Crystal & System & Theory & Result \\
\hline
the gas-phase protolysis TaF5 + CH3CH2OH → Ta(CH3CH2O)F4 + HF & - & ωB97X-D3(BJ) & entropy of activation at 298 K and 1 bar (singlet pathway, from separated reactants) -167.1 J/(mol K); ZPVE term in the enthalpy barrier for the singlet channel with respect to infinitely separated reactants -1.2 kJ mol⁻¹ \\
vapor-phase exchange reaction of W(CH$_{3}$)$_{6}$ with SiH$_{3}$N(CH$_{3}$)$_{2}$ yielding W(N(CH$_{3}$)$_{2}$)(CH$_{3}$)$_{5}$ and SiH$_{3}$CH$_{3}$ & - & ωB97X-D3(BJ) & entropy of activation at 298 K and 1 bar (singlet pathway, from separated reactants) -250.0 J/(mol K); ZPVE term in the enthalpy barrier for the singlet channel with respect to infinitely separated reactants 25.6 kJ mol⁻¹ \\
metathesis reaction Ti(CH$_{3}$)Cl$_{3}$ + SiH(CH$_{3}$)$_{3}$ → TiHCl$_{3}$ + Si(CH$_{3}$)$_{4}$ in the gas phase & - & ωB97X-D3(BJ) & entropy of activation at 298 K and 1 bar (singlet pathway, from separated reactants) -191.8 J/(mol K); ZPVE term in the enthalpy barrier for the singlet channel with respect to infinitely separated reactants 11.4 kJ mol⁻¹ \\
gas-phase silylation Sc(Me-amd)Cp2 + SiH4 → Sc(Me-amd)(SiH3)Cp + CpH & Me-amd: N,N'-dimethylacetamidinate & ωB97X-D3(BJ) & entropy of activation at 298 K and 1 bar (singlet pathway, from separated reactants) -162.2 J/(mol K); ZPVE term in the enthalpy barrier for the singlet channel with respect to infinitely separated reactants 4.4 kJ mol⁻¹ \\
the gas-phase addition OsO4 + SiH2Cl2 → OsO3(SiH2ClO)Cl & - & ωB97X-D3(BJ) & entropy of activation at 298 K and 1 bar (singlet pathway, from separated reactants) -158.2 J/(mol K); ZPVE term in the enthalpy barrier for the singlet channel with respect to infinitely separated reactants 3.8 kJ mol⁻¹ \\
the gas-phase reaction MoH2Cp2 + Si(OCH3)(OSiH3)3 → MoH(CH3O)Cp2 + SiH(OSiH3)3 & second reactant: a molecular model of a methoxy group; surface modeled: silica & ωB97X-D3(BJ) & entropy of activation at 298 K and 1 bar (singlet pathway, from separated reactants) -234.0 J/(mol K); ZPVE term in the enthalpy barrier for the singlet channel with respect to infinitely separated reactants 7.6 kJ mol⁻¹ \\
gas-phase reaction Si(CH3)3(NHSi(CH3)3) + Si(NH2)(OSiH3)3 → Si(CH3)3(NH2) + Si(CH3)3(NHSi(OSiH3)3) & second reactant: a molecular model of an amino group on oxide; surface modeled: silicon oxynitride & ωB97X-D3(BJ) & entropy of activation at 298 K and 1 bar (singlet pathway, from separated reactants) -295.1 J/(mol K); ZPVE term in the enthalpy barrier for the singlet channel with respect to infinitely separated reactants 22.1 kJ mol⁻¹ \\
gas-phase abstraction Nb((CH3)3CN)(N(CH3)2)3 + CH3 → Nb((CH3)3CN)(CH3NCH2)(N(CH3)2)2 + CH4 & - & ωB97X-D3(BJ) & activation entropy ΔS‡ at 298 K and 1 bar for the doublet pathway from isolated reactants -127.5 J/(mol K); ZPE(TS) − ΣZPE(isolated reactants) for the doublet path -2.4 kJ mol⁻¹ \\
metathesis reaction TaHBr$_{4}$ + SiH$_{4}$ → TaH$_{2}$Br$_{3}$ + SiH$_{3}$Br in the gas phase & - & ωB97X-D3(BJ) & entropy of activation at 298 K and 1 bar (singlet pathway, from separated reactants) -148.5 J/(mol K); ZPVE term in the enthalpy barrier for the singlet channel with respect to infinitely separated reactants 7.1 kJ mol⁻¹ \\
metathesis reaction SiH$_{3}$N(CH$_{3}$)$_{2}$ + TiCl$_{4}$ → SiH$_{2}$ClN(CH$_{3}$)$_{2}$ + TiHCl$_{3}$ in the gas phase & - & ωB97X-D3(BJ) & entropy of activation at 298 K and 1 bar (singlet pathway, from separated reactants) -202.5 J/(mol K); ZPVE term in the enthalpy barrier for the singlet channel with respect to infinitely separated reactants 10.7 kJ mol⁻¹ \\